DFT results

* BiI2 in C2/m: rev-vdW-DF2 mean bond length between the Bi site and its 3 nearest neighbours 3.108 Å